strontium cobalt oxide Sr2Co3O5 (Immm, orthorhombic) by PBEsol => ΔHf -1.59 eV per atom
MnCu5 intermetallic (Cmmm, orthorhombic) by HSE06 => ΔHf -0.01 eV per atom